Computed values

BaAl2ZrO6 (space group I-42m) was studied in DFT (PBE), where its energy of formation equals -2.88 eV/atom.
In4Te2SeS (space group P3m1) was studied in PET-OMat-S+D3(BJ) (machine-learned potential), where its energy of formation equals -0.38 eV/atom.